Computed values

HSE06 hybrid DFT gives a F–As defect pair (F_i–As_Si) in alpha-quartz SiO2 in P3_221, no. 154 (charge +1, spin 1/2, about C1 symmetry, nucleus: O with 1 As at 1.68 Å and 1 Si at 1.68 Å, 2.38 Å from the atom with the most spin) an oxygen-17 hyperfine interaction tensor eigenvalue closest to zero of 5.74 MHz, an oxygen-17 hyperfine interaction tensor eigenvalue with the middle absolute value of 6.05 MHz, a principal component of A(¹⁷O) with the largest absolute value of -16.9 MHz and a core correction A1c to the ¹⁷O Fermi-contact hyperfine coupling of 6.01 MHz. HSE06 hybrid DFT gives C on the O site in wurtzite ZnO (charge -1, spin 1/2, about C1 symmetry, nucleus: O with 4 Zn at 1.95 to 2.03 Å, 3.22 Å from the atom with the most spin) an oxygen-17 hyperfine interaction tensor eigenvalue closest to zero of -11.7 MHz, an oxygen-17 hyperfine interaction tensor eigenvalue with the middle absolute value of -11.8 MHz, a principal component of A(¹⁷O) with the largest absolute value of -24.7 MHz and a core correction A1c to the ¹⁷O Fermi-contact hyperfine coupling of 3.32 MHz. HSE06 hybrid DFT predicts that N on O's site in alpha-Al2O3 in R-3c (charge 0, spin 1/2, about C2 symmetry, nucleus: O with 4 Al at 1.85 to 1.98 Å, 2.73 Å from the atom with the most spin, mean of 2 alike) has an oxygen-17 hyperfine interaction tensor eigenvalue closest to zero of 0.22 MHz, an oxygen-17 hyperfine interaction tensor eigenvalue with the middle absolute value of 0.23 MHz, a principal component of A(¹⁷O) with the largest absolute value of -6.67 MHz and a core correction A1c to the ¹⁷O Fermi-contact hyperfine coupling of 1.56 MHz. HSE06 hybrid DFT predicts that a N–Al defect pair (N_O–Al_Hf) in monoclinic HfO2 (charge +1, spin 1/2, on the O site with 3 Hf at a mean 2.08 Å, about C1 symmetry, nucleus: O with 3 Hf at 2.06 to 2.11 Å, 2.62 Å from the atom with the most spin) (remark: this charge is never the stable one) has an oxygen-17 hyperfine interaction tensor eigenvalue closest to zero of -3.09 MHz, an oxygen-17 hyperfine interaction tensor eigenvalue with the middle absolute value of -3.39 MHz, a principal component of A(¹⁷O) with the largest absolute value of -11.7 MHz and a core correction A1c to the ¹⁷O Fermi-contact hyperfine coupling of 2.03 MHz. HSE06 hybrid DFT predicts that N at an interstitial site in baddeleyite (ZrO2) (charge +2, spin 1/2, about C1 symmetry, nucleus: O with 4 Zr at 2.10 to 2.27 Å, 2.46 Å from the atom with the most spin) has an oxygen-17 hyperfine interaction tensor eigenvalue closest to zero of -9.07 MHz, an oxygen-17 hyperfine interaction tensor eigenvalue with the middle absolute value of -9.09 MHz, a principal component of A(¹⁷O) with the largest absolute value of -19.3 MHz and a core correction A1c to the ¹⁷O Fermi-contact hyperfine coupling of 2.40 MHz. HSE06 hybrid DFT gives N on O's site next to a vacancy of O in HfZrO4 in Pc (polar orthorhombic phase, Hf and Zr in alternate (001) planes, charge 0, spin 1/2, on the O site with 1 Hf and 2 Zr at a mean 2.11 Å and the O site with 2 Hf and 2 Zr at a mean 2.19 Å, about C1 symmetry, nucleus: O with 2 Zr at 2.14 to 2.16 Å and 2 Hf at 2.14 to 2.28 Å, 2.16 Å from the atom with the most spin) an oxygen-17 hyperfine interaction tensor eigenvalue closest to zero of -12.9 MHz, an oxygen-17 hyperfine interaction tensor eigenvalue with the middle absolute value of -13.0 MHz, a principal component of A(¹⁷O) with the largest absolute value of -19.2 MHz and a core correction A1c to the ¹⁷O Fermi-contact hyperfine coupling of 1.38 MHz. HSE06 hybrid DFT predicts that Cr on the In site in bixbyite In2O3 in Ia-3, no. 206 (charge 0, spin 3/2, on the In site with 6 O at a mean 2.18 Å, about S6 symmetry, nucleus: O with 4 In at 2.13 to 2.22 Å, 4.09 Å from the atom with the most spin, mean of 6 alike) has an oxygen-17 hyperfine interaction tensor eigenvalue closest to zero of -0.52 MHz, an oxygen-17 hyperfine interaction tensor eigenvalue with the middle absolute value of -0.76 MHz, a principal component of A(¹⁷O) with the largest absolute value of -1.23 MHz and a core correction A1c to the ¹⁷O Fermi-contact hyperfine coupling of 0.12 MHz. HSE06 hybrid DFT gives Ag on the Ga site in InGaZnO4 in P2/m, no. 10 (Ga and Zn ordered in rows, charge -1, spin 1/2, about Cs symmetry, nucleus: O with 1 Ga at 1.82 Å, 2 Zn at 1.92 to 2.13 Å and 1 Ag at 2.22 Å, 2.22 Å from the atom with the most spin, mean of 2 alike) an oxygen-17 hyperfine interaction tensor eigenvalue closest to zero of -15.9 MHz, an oxygen-17 hyperfine interaction tensor eigenvalue with the middle absolute value of -16.1 MHz, a principal component of A(¹⁷O) with the largest absolute value of -50.0 MHz and a core correction A1c to the ¹⁷O Fermi-contact hyperfine coupling of 9.10 MHz. HSE06 hybrid DFT predicts that Co on the Ga site in beta-Ga2O3 in C2/m, no. 12 (charge +1, spin 1/2, on the Ga site with 6 O at a mean 2.00 Å, about Cs symmetry, nucleus: O with 3 Ga at 1.91 to 2.10 Å and 1 Co at 1.95 Å, 1.95 Å from the atom with the most spin, mean of 2 alike) has an oxygen-17 hyperfine interaction tensor eigenvalue closest to zero of -4.20 MHz, an oxygen-17 hyperfine interaction tensor eigenvalue with the middle absolute value of -6.89 MHz, a principal component of A(¹⁷O) with the largest absolute value of 10.8 MHz and a core correction A1c to the ¹⁷O Fermi-contact hyperfine coupling of -4.62 MHz. HSE06 hybrid DFT predicts that Al on the Si site in zircon-type HfSiO4 (charge 0, spin 1/2, about Cs symmetry, nucleus: O with 1 Al at 1.82 Å and 2 Hf at 2.20 to 2.35 Å, with the most spin) (remark: a lower, rearranged state exists) has an oxygen-17 hyperfine interaction tensor eigenvalue closest to zero of 76.7 MHz, an oxygen-17 hyperfine interaction tensor eigenvalue with the middle absolute value of 78.6 MHz, a principal component of A(¹⁷O) with the largest absolute value of -298 MHz and a core correction A1c to the ¹⁷O Fermi-contact hyperfine coupling of 105 MHz. HSE06 hybrid DFT gives Ga on the Ti site in rutile TiO2 in P4_2/mnm, no. 136 (charge +1, spin 1, about Cs symmetry, nucleus: O with 3 Ti at 1.92 to 2.09 Å, 2.71 Å from the atom with the most spin, mean of 2 alike) an oxygen-17 hyperfine interaction tensor eigenvalue closest to zero of -0.98 MHz, an oxygen-17 hyperfine interaction tensor eigenvalue with the middle absolute value of -9.08 MHz, a principal component of A(¹⁷O) with the largest absolute value of -10.3 MHz and a core correction A1c to the ¹⁷O Fermi-contact hyperfine coupling of 4.62 MHz. HSE06 hybrid DFT predicts that N on the O site in bixbyite Y2O3 (charge 0, spin 1/2, about C1 symmetry, nucleus: O with 4 Y at 2.25 to 2.34 Å, 2.95 Å from the atom with the most spin) has an oxygen-17 hyperfine interaction tensor eigenvalue closest to zero of -0.30 MHz, an oxygen-17 hyperfine interaction tensor eigenvalue with the middle absolute value of -0.41 MHz, a principal component of A(¹⁷O) with the largest absolute value of -9.23 MHz and a core correction A1c to the ¹⁷O Fermi-contact hyperfine coupling of 2.24 MHz. HSE06 hybrid DFT gives O on C's site next to a vacancy of C in 4H-SiC in P63mc (4H polytype, charge +1, spin 1/2, on the hexagonal site of C and the quasi-cubic site of C, about Cs symmetry, nucleus: O with 3 Si at 1.84 to 1.85 Å, part of the defect, 3.71 Å from the atom with the most spin) an oxygen-17 hyperfine interaction tensor eigenvalue closest to zero of 3.89 MHz, an oxygen-17 hyperfine interaction tensor eigenvalue with the middle absolute value of 3.92 MHz, a principal component of A(¹⁷O) with the largest absolute value of 4.79 MHz and a core correction A1c to the ¹⁷O Fermi-contact hyperfine coupling of -0.30 MHz.